Q: What does DD-PBE0 on HSE06 geometries give for the V_Zn–Ag_Zn complex in zincite (zinc monoxide) (charge 0, spin 1/2, about Cs symmetry, nucleus: Zn with 4 O at 1.94 to 2.01 Å, 2.01 Å from the atom with the most spin, mean of 2 alike)?
A: The zinc-67 nuclear quadrupole coupling constant (NQCC) is 18.9 MHz and the Voronoi spin population of the atom is 0.004 electrons.